DFT results

SevenNet-l3i5 (machine-learned potential) gives TaZn2 (Fd-3m) a polycrystalline longitudinal elastic wave velocity v_l of 4.344 km s⁻¹, a transverse elastic wave velocity in the polycrystal of 2.182 km s⁻¹ and a Θ_D (elastic) of 295.3 K.

Hartree-Fock predicts that Ag2HfS2Se (C2/m) has a calculated smallest direct gap of 8.140 eV.

MACE-MPA-0 (machine-learned potential) gives Cu2GaFeO4 (P-6m2) an isotropic shear modulus μ (Hill approximation) of 52.84 GPa, a VRH Young's modulus of 140.0 GPa, an elastic stiffness c11 of 191.5 GPa, an elastic stiffness c12 of 72.08 GPa, an elastic stiffness c13 of 85.15 GPa and an elastic stiffness c33 of 402.9 GPa.

MACE-MPA-0 (machine-learned potential) gives Sr2Rh4NiP3 (P-4m2) an elastic stiffness c44 of 44.31 GPa, a polycrystalline Poisson's ratio ν (Hill average) of 0.360, a polycrystalline longitudinal elastic wave velocity v_l of 5.046 km s⁻¹, a transverse elastic wave velocity in the polycrystal of 2.361 km s⁻¹ and a Θ_D (elastic) of 307.4 K.

BEEF-vdW predicts that CrAu5 (Pm) has a total magnetic moment per atom of 0.00 Bohr magnetons per atom.

RPA@r²SCAN predicts that Ni2Si (Fm-3m) (remark: doubtful: it includes the strain energy of another functional's geometry) has a heat of formation of -0.27 eV atom⁻¹. Measurements on Ni2Si (anti-PbCl2 type, low-temperature form, Pnma) find a formation enthalpy of -132 kJ/mol (298 K).

PBEsol gives YMn3Ga9 (C2/m) (+3% uniaxial strain along [001]) a total magnetic moment per atom of 0.34 Bohr magnetons per atom.

PET-MAD-S 1.6 (machine-learned potential) gives Na3SbTe4 (Cmmm) (remark: doubtful: it relaxed to a cell whose proportions differ from the given one's by over 8%) a frequency of the lowest Γ-point optical mode (negative values denote imaginary frequencies) of 31.99 cm^-1.

HSE06 predicts that Al2SiO5 (Cmcm) has an effective mass of electrons of 0.41 mₑ.

PBEsol predicts that Cu2HfSSe2 (C2/m) ([010] axis strained uniaxially by -2.4%) has a total energy per atom referenced to zero strain of 3.620 meV/atom and a uniaxial normal stress (compression negative) of -2.406 GPa.

r2SCAN predicts that ZrW2HfC4 (C2/m) has a volumetric mass density of 12.50 g cm⁻³, a mean nearest-neighbor separation of 2.218 Å, an a of 10.57 Å, a unit-cell edge length b of 3.176 Å, a c lattice constant of 5.507 Å and a lattice parameter β (conventional cell) of 100.0 deg.

v2-sregTM gives Sc2Sb2Se3Te3 (Pm) (at p = 1 GPa) a calculated smallest direct gap of 0.484 eV.

PET-OMAD-S (machine-learned potential) gives ZnInAsTe (R3m) an isotropic shear modulus μ (Hill approximation) of 23.47 GPa, a VRH Young's modulus of 60.86 GPa, an elastic stiffness c11 of 88.14 GPa, an elastic stiffness c12 of 34.01 GPa, an elastic stiffness c13 of 27.54 GPa and an elastic stiffness c33 of 94.35 GPa.

SevenNet-0 (machine-learned potential) gives BAl4NAs4 (Imm2) a heat of formation of -0.15 eV atom⁻¹.

PBEsol predicts that SrZnOTe (P63mc) has an elastic stiffness c13 of 27.34 GPa, an elastic stiffness c33 of 70.94 GPa, an elastic stiffness c44 of 22.58 GPa, a polycrystalline Poisson's ratio ν (Hill average) of 0.288, a polycrystalline longitudinal elastic wave velocity v_l of 3.981 km s⁻¹ and a transverse elastic wave velocity in the polycrystal of 2.173 km s⁻¹.

optPBE-vdW predicts that CsVCl6 (F-43m) has a calculated band-gap energy of 0.85 eV.